Simulation summary

We ran SevenNet-l3i5 (machine-learned potential) on RuNiAl$_2$ (space group P2$_1$, monoclinic) and found that its lowest zone-center optical phonon frequency (negative if imaginary) is 113.4 cm^-1.
When CaTe (space group P6$_3$/mmc, hexagonal) is calculated with DFT-PBEsol, the lowest zone-center optical phonon frequency (negative if imaginary) is 55.11 cm^-1, the average electronic part of the relative permittivity is 5.118, the static refractive index n(0) averaged over directions is 2.262 and the signed birefringence (n$_ε$ − n$_ω$) is 0.276.